Simulation summary

Calculations on a Zr atom (bonded to 4 N, and to 2 O of the surface) of intact adsorbed Zr(NEtMe)4 on clean m-ZrO<sub>2</sub>(-111) (areal coverage of 0.75 per square nanometer) with HSE06 ΔSCF on r2SCAN+rVV10 geometries (remark: not checked against measurements; less sure for a transition metal in a compound) yield a core-level Zr 3d5/2 binding-energy shift (relative to Zr bonded to 4 N in gaseous Zr(NEtMe)4) of 0.51 eV.